First-principles data

K8FeW3O16 [P2/m] | r2SCAN+U | shear modulus μ 11 GPa | elastic modulus (E) 30 GPa
rhombohedral Hg2Ca2N [R-3m] | r2SCAN+rVV10 | shear modulus μ 20 GPa | elastic modulus (E) 52 GPa
Zr3O [P321] | r2SCAN | shear modulus μ 64 GPa | elastic modulus (E) 166 GPa
hexagonal SrNaAs [P-62m] | r2SCAN | shear modulus μ 29 GPa | elastic modulus (E) 69 GPa
monoclinic SnGa6Zn3Ge2As3P9 [Cm] | PBEsol | shear modulus μ 47 GPa | elastic modulus (E) 118 GPa
tetragonal ZrSc8N9 [I4/mmm] | r2SCAN | shear modulus μ 173 GPa | elastic modulus (E) 411 GPa
KSrCaNF2 [P3m1] | r2SCAN | shear modulus μ 31 GPa | elastic modulus (E) 78 GPa
orthorhombic Nb2TiBaGe2Sb2 [Fmmm] | r2SCAN+rVV10 | shear modulus μ 39 GPa | elastic modulus (E) 97 GPa
trigonal Mg2SrCl6 [P-31m] | r2SCAN | shear modulus μ 16 GPa | elastic modulus (E) 42 GPa
orthorhombic Na2B4N5H [Pnma] | r2SCAN | shear modulus μ 37 GPa | elastic modulus (E) 94 GPa
tetragonal SnHf2SiO8 [I-42m] | r2SCAN | shear modulus μ 43.4 GPa | elastic modulus (E) 123 GPa
tetragonal W2P [P4/nmm] | LDA | shear modulus μ 159 GPa | elastic modulus (E) 400 GPa